Computed values

Within HSE06, the carbon-niobium pair (C$_{\mathrm{O}}$–Nb$_{\mathrm{Hf}}$) in m-HfO$_2$ (charge +2, spin 1/2, on the O site with 3 Hf at a mean 2.08 Å, about C1 symmetry, nucleus: Hf with 7 O at 2.02 to 2.24 Å, 3.1 Å from the atom with the most spin) is found to have a site spin magnetisation (Voronoi-cell integration) of 0.010 electrons, an integrated s spin density inside the atomic PAW sphere of 0.001 electrons, a net p-electron spin within the atom's projector augmented-wave sphere of 0.001 electrons and a d-projected spin magnetization within the atom's PAW sphere of 0.008 electrons.
A substitutional vanadium impurity at the silicon site in 4H-SiC (4H polytype, charge -1, spin 1, on the quasi-cubic site of Si, about C3v symmetry, nucleus: Si with 4 C at 1.88 to 1.90 Å, 4.39 Å from the atom with the most spin, mean of 3 alike) was studied in DD-PBE0 on HSE06 geometries, where its site spin magnetisation (Voronoi-cell integration) equals 0.000 electrons.